Q: What does RPBE give for the N-doped asymmetric Σ75 (3 $\bar{4}$ 0)/(2 $\bar{1}$1 10) grain boundary (52.2°) in CsCl-type RuAl (lowest arrangement found, 3.0 solute atoms per nm²) (remark: not checked against measurements; the solute changed the boundary's structure; a lower structure may exist)?
A: The mean segregation energy E$_{seg}$ per solute atom referenced to the lowest-energy site in bulk RuAl (negative = favorable) is -0.72 eV.